When Ge-Se-Sb glass (39 at.% Se and 17 at.% Sb, balance Ge) is calculated with r2SCAN with HSE06's shift (remark: a learned potential made the glass), the real part of the refractive index at 1550 nm is 4.180.